Calculated properties

La2GeBr2, freestanding sheet, ε_biax = +0.8% in plane / DFT-r2SCAN / ionization energy 4.90 eV
W2Se3S, freestanding sheet, ε_biax = +2% in plane / HSE06@PBE / ionization energy 5.45 eV
Ge4S5Se3, freestanding sheet, using the Sn4S5Se3 cell parameters / DFT-PBEsol (remark: doubtful) / ionization energy 6.33 eV
As, sheet / DFT-r2SCAN / ionization energy 4.97 eV
NaSbBr4, freestanding sheet / DFT-HSE06 / ionization energy 7.23 eV
Zr2Se3S3, sheet, -1% biaxial strain in its plane / DFT-PBE (remark: doubtful) / ionization energy 5.00 eV
BiTeCl, freestanding sheet, uniaxial strain of +1.6% parallel to the shortest primitive vector, no Poisson relaxation / SCAN (remark: doubtful) / ionization energy 6.10 eV
Hf2ZrTi2S10, freestanding sheet / revPBE / ionization energy 6.04 eV
Bi5SbS9, freestanding sheet, ε_biax = +1% in plane / DFT-PBEsol / ionization energy 6.14 eV
CrOBr, sheet, +1.5% biaxial strain in its plane / optB86b-vdW / ionization energy 5.44 eV
GeSe, freestanding sheet, uniaxial strain of +2.4% parallel to the shortest primitive vector, no Poisson relaxation / WC / ionization energy 4.58 eV
SnSSe, freestanding sheet, ε_biax = +2.4% in plane / DFT-PBEsol (remark: doubtful) / ionization energy 6.27 eV
BiSBr, freestanding sheet / DFT-HSE06 / ionization energy 7.30 eV
MoWS4, freestanding sheet / DFT-r2SCAN / ionization energy 6.03 eV
PbGeAs2, freestanding sheet / PBE+D3(BJ) (remark: doubtful) / ionization energy 3.93 eV
MnBiSbTe4, freestanding sheet, ε_biax = +1.2% in plane / DFT-PBE / ionization energy 4.66 eV
PtSSe, sheet, +1% biaxial strain in its plane / DFT-PBEsol (remark: doubtful) / ionization energy 6.32 eV
InTe, freestanding sheet / HSE06@PBE / ionization energy 5.78 eV
MoS2, freestanding sheet / DFT-PBEsol / ionization energy 5.97 eV
WSe2, freestanding sheet / DFT-PBEsol / ionization energy 5.15 eV
WS2, freestanding sheet, ε_biax = +1.2% in plane / DFT-PBEsol / ionization energy 5.76 eV
GaSe, freestanding sheet, uniaxial strain of +1% parallel to the shortest primitive vector, no Poisson relaxation / DFT-PBE / ionization energy 5.79 eV
WSSe, sheet, -2.4% biaxial strain in its plane / DFT-PBE (remark: doubtful) / ionization energy 5.59 eV
Ga2SeS, freestanding sheet, uniaxial ε = +2% along the shortest lattice translation / DFT-PBE (remark: doubtful) / ionization energy 5.87 eV